First-principles data

With r2SCAN+rVV10, we obtain for L10 AgSbTe2 a plasma energy of 4.56 eV, an rms band velocity at the Fermi level of 7.72 ×10⁵ m/s, a figure of merit ρ_0λ of 19.6 ×10⁻¹⁶ Ω m², a minimum unscreened plasma frequency of 3.88 eV, a largest intraband plasma frequency of 4.87 eV and a figure of merit ρλ along the optimal transport axis of 17.6 ×10⁻¹⁶ Ω m².
Calculations on cesium promethium thulium sulfide (Cs4Pm3TmS8) (R-3m, no. 166) with r2SCAN+rVV10 yield a hole effective mass m_h* in the (001) plane of 0.70 m0 and a hole effective mass along c of 4.2 m0.